gaseous Ta(hmds)(CH2tBu)2(C3H9NSi) (CH2tBu has SMILES CC(C)(C)[CH2-], C3H9NSi has SMILES C[Si](C)(C)[N-2]), from the crystal with space group P-1, Z = 4 per primitive cell by rev-vdW-DF2 → net dipole moment 2.01 D, Ta-N bond length (avg.) 1.897 Å, Ta-C bond length (avg.) 2.175 Å
gaseous Ti(N(CH3)2)2(HCOO)Cp by ωB97X-D3(BJ) → permanent electric dipole moment (μ) 1.35 D